Calculations on PdSiSe in Pca2_1 with HSE06 yield a calculated least direct gap of 0.88 eV and a calculated band gap with spin-orbit coupling of 0.37 eV.

Calculations on CaSi4(CN2)3N4 in P2 with PBE0 yield a calculated least direct gap of 5.98 eV, a density of 2.21 g/cm³ and an energy above competing phases of 115 meV/atom.

Calculations on La2GaAlO6 in R-3 with HSE06 yield a calculated least direct gap of 5.96 eV, a calculated band gap with spin-orbit coupling of 5.89 eV, a density of 6.92 g/cm³ and an energy above competing phases of 12 meV/atom.

Calculations on BaSrBiInO6 in P2_1 with HSE06 yield a calculated least direct gap of 1.84 eV.

With HSEsol, we obtain for AgAuCl2 in R-3m a calculated least direct gap of 2.76 eV, a calculated band gap with spin-orbit coupling of 2.69 eV, a density of 6.11 g/cm³ and an energy above competing phases of 35 meV/atom.

Calculations on NdDyBiO4Br in P4mm with HSE06 (remark: 4f levels left out) yield a calculated least direct gap of 3.43 eV.

Calculations on K4GeTe4 in P-43n with HSE06 yield a calculated least direct gap of 2.48 eV.

Calculations on KTiOF3 in Ama2 with r²SCANh yield a calculated least direct gap of 5.33 eV, a density of 2.95 g/cm³ and an energy above competing phases of 56 meV/atom.

With HSE06, we obtain for ordered Sn0.5Ge0.125Si0.375 in P-43m a calculated least direct gap of 0.80 eV.

With HSE06, we obtain for CsCuSiS4 in I4/mcm a calculated least direct gap of 1.95 eV.

With HSE06, we obtain for Cu2MgTiS4 in P-42m a calculated least direct gap of 2.68 eV.

Calculations on CsSi8H in P2_1/m with HSE06 yield a calculated least direct gap of 1.25 eV.